Task: estimate the r²SCAN result for the oxygen vacancy complexed with NH in the vicinity of the SiO2/InGaZnO4 interface (both amorphous, model 2) (distance from interface 1 into the amorphous InGaZnO4: 0.5 Å) (remark: one site in one model; one charge is only metastable; the glass itself may hold the carrier; the passivant doesn't stay bonded at the defect; includes a wider rearrangement of the stack; the same calculation in HSE06 missed its lab check).
Answer: thermodynamic transition level ε(+3/+1) relative to the valence band maximum of amorphous InGaZnO4 -0.15 eV and thermodynamic transition level ε(+2/+1) relative to the valence band maximum of amorphous InGaZnO4 -0.38 eV